Calculations on Zr₃Ag₂ (No. 139) with r2SCAN meta-GGA yield a σ_abs/V for a small spherical nanoparticle in water at λ = 400–700 nm of 14 μm²/μm³ and a σ_abs/V for a small spherical nanoparticle in water at λ = 700–1350 nm of 5.4 μm²/μm³.
With r2SCAN meta-GGA, we obtain for TiCu₅Zn₂ (No. 139) a σ_abs/V for a small spherical nanoparticle in water at λ = 400–700 nm of 10 μm²/μm³ and a σ_abs/V for a small spherical nanoparticle in water at λ = 700–1350 nm of 5.6 μm²/μm³.
With r2SCAN meta-GGA, we obtain for CuSc₂SeS₃ (No. 166) a σ_abs/V for a small spherical nanoparticle in water at λ = 400–700 nm of 6.6 μm²/μm³ and a σ_abs/V for a small spherical nanoparticle in water at λ = 700–1350 nm of 18 μm²/μm³.
With r2SCAN meta-GGA, we obtain for Ba₂In₂Sn (No. 12) a σ_abs/V for a small spherical nanoparticle in water at λ = 400–700 nm of 17 μm²/μm³ and a σ_abs/V for a small spherical nanoparticle in water at λ = 700–1350 nm of 5.9 μm²/μm³.
Calculations on SrMgZrPt2 (I-4m2) with r2SCAN meta-GGA yield a σ_abs/V for a small spherical nanoparticle in water at λ = 400–700 nm of 17 μm²/μm³ and a σ_abs/V for a small spherical nanoparticle in water at λ = 700–1350 nm of 8.3 μm²/μm³.
With r2SCAN meta-GGA, we obtain for ZrMn₄P₂ (No. 136) a σ_abs/V for a small spherical nanoparticle in water at λ = 400–700 nm of 13 μm²/μm³ and a σ_abs/V for a small spherical nanoparticle in water at λ = 700–1350 nm of 4.7 μm²/μm³.
With r2SCAN meta-GGA, we obtain for AcMg₂Au (No. 63) a σ_abs/V for a small spherical nanoparticle in water at λ = 400–700 nm of 17 μm²/μm³ and a σ_abs/V for a small spherical nanoparticle in water at λ = 700–1350 nm of 5.0 μm²/μm³.
With r2SCAN meta-GGA, we obtain for ZrCoP (No. 194) a σ_abs/V for a small spherical nanoparticle in water at λ = 400–700 nm of 17 μm²/μm³ and a σ_abs/V for a small spherical nanoparticle in water at λ = 700–1350 nm of 6.8 μm²/μm³.
With r2SCAN meta-GGA, we obtain for Mo₆RuGa (No. 200) a σ_abs/V for a small spherical nanoparticle in water at λ = 400–700 nm of 7.8 μm²/μm³ and a σ_abs/V for a small spherical nanoparticle in water at λ = 700–1350 nm of 2.7 μm²/μm³.
With r2SCAN meta-GGA, we obtain for CrB-type NdGa a σ_abs/V for a small spherical nanoparticle in water at λ = 400–700 nm of 17 μm²/μm³ and a σ_abs/V for a small spherical nanoparticle in water at λ = 700–1350 nm of 7.3 μm²/μm³.
Calculations on LuPtSn (No. 189) with r2SCAN meta-GGA yield a σ_abs/V for a small spherical nanoparticle in water at λ = 400–700 nm of 13 μm²/μm³ and a σ_abs/V for a small spherical nanoparticle in water at λ = 700–1350 nm of 3.0 μm²/μm³.
With r2SCAN meta-GGA, we obtain for CaAu₃In₃ (No. 59) a σ_abs/V for a small spherical nanoparticle in water at λ = 400–700 nm of 17 μm²/μm³ and a σ_abs/V for a small spherical nanoparticle in water at λ = 700–1350 nm of 3.2 μm²/μm³.